DFT results

crystal	symmetry	system	theory	remark	result
Zr$_{3}$Sc$_{2}$C$_{4}$	C2/m, #12	(001) face, slab thickness = 14.1 Å	vdW-DF2	-	calculated band gap 0.00 eV
MgCdHg2Te4	P-42m	Ga substituting for Cd, 1 in 4	rSCAN	doubtful: it includes the strain energy of another functional's geometry	substitution energy 1.10 eV
Na2HOBr	P21/m	-	hybrid DFT (HSE06)	-	calculated widest gap near the Fermi level 4.884 eV; calculated gap between filled and empty levels 4.884 eV
SnAg$_{3}$	P6$_{3}$/mmc, #194	(10$\bar{1}$0) face, slab thickness = 10.3 Å	DFT-PBEsol	doubtful	work function 4.39 eV
Pd$_{4}$La$_{3}$Ca$_{3}$	C2, #5	$\mathrm{Pt_{Pd}}$ center (site 1 of 3), sublattice concentration 1/12	AM05	-	density of states within about 0.4 eV of the Fermi level 0.750 states/eV per atom
NiC$_{2}$N$_{2}$S$_{2}$	C2/m, #12	$\mathrm{V_{N}}^{×}$ center, vs. pure elements, 42 atoms/cell	DFT (LDA)	doubtful: it includes the strain energy of another functional's geometry	formation energy 1.93 eV
Al$_{8}$Hf$_{3}$Sc	P3m1, #156	$\mathrm{Sn_{Al}}$ center (site 3 of 4), sublattice concentration 1/24	r2SCAN+rVV10+SOC	-	density of states within about 0.4 eV of the Fermi level 0.362 states/eV per atom
TiZrAl$_{4}$O$_{10}$	Amm2, #38	$\mathrm{V_{Al}}^{×}$ center (site 1 of 2), cell size N$_{atoms}$ = 48	DFT-PBEsol	-	net spin moment of the cell 3 μB; largest spin moment on one atom 0.563 μB